Simulation summary

Crystal & Space group & Functional & Result \\
\hline
Pb3TiO6 & Cmc21 & r2SCAN+rVV10 & NN Ti–O separation 1.75 angstrom; NN Pb–O separation 2.15 angstrom \\
Ca2CdP2 & Cmc21 & r²SCAN & NN Cd–P separation 2.57 angstrom; NN Ca–P separation 2.86 angstrom \\
spinel hafnium(IV) nitride & - & r²SCAN & NN Hf–N separation 2.08 angstrom \\
Hg4ZnTe5 & R3m & r2SCAN+rVV10 & NN Zn–Te separation 2.64 angstrom; NN Hg–Te separation 2.81 angstrom \\
Ba$_{2}$PtO$_{3}$ & Immm & r²SCAN & NN Pt–O separation 2.04 angstrom; NN Ba–O separation 2.65 angstrom \\
BaY$_{2}$Si$_{3}$O$_{10}$ & P2$_{1}$/m & r²SCAN & NN Si–O separation 1.61 angstrom; NN Y–O separation 2.20 angstrom; NN Ba–O separation 2.70 angstrom \\
fergusonite praseodymium niobate & - & r²SCAN & NN Nb–O separation 1.85 angstrom; NN Pr–O separation 2.45 angstrom \\
AgCr$_{4}$SnSe$_{8}$ & F$\bar{4}$3m & r²SCAN & NN Cr–Se separation 2.52 angstrom; NN Ag–Se separation 2.61 angstrom; NN Sn–Se separation 2.66 angstrom \\
Ba$_{2}$RuO$_{5}$ & I4mm & r²SCAN & NN Ru–O separation 1.69 angstrom; NN Ba–O separation 2.74 angstrom \\
Sc$_{2}$Rh$_{4}$ZnGa & P4/mmm & r²SCAN & NN Rh–Ga separation 2.67 angstrom; NN Sc–Rh separation 2.67 angstrom; NN Rh–Zn separation 2.69 angstrom \\
Gd$_{2}$NiO$_{4}$ & I4/mmm & r2SCAN+U & NN Ni–O separation 1.90 angstrom; NN Gd–O separation 2.19 angstrom \\
Pu$_{3}$Pb & Pm$\bar{3}$m & r²SCAN & NN Pu–Pb separation 3.41 angstrom; first-neighbor distance r(Pu–Pu) 3.41 angstrom \\
Sn$_{5}$S$_{6}$ & C2/m & r2SCAN+rVV10 & NN Sn–S separation 2.70 angstrom \\
NiMnO$_{2}$F$_{2}$ & P2/c & r2SCAN+U & NN Mn–O separation 1.81 angstrom; NN Ni–O separation 1.97 angstrom; NN Mn–F separation 1.98 angstrom \\
Yb & Fm-3m & r²SCAN & first-neighbor distance r(Yb–Yb) 3.68 angstrom \\
La$_{2}$Zr$_{2}$O$_{5}$Se$_{2}$ & I4/mmm & r²SCAN & NN Zr–O separation 1.95 angstrom; NN La–O separation 2.61 angstrom; NN La–Se separation 3.05 angstrom \\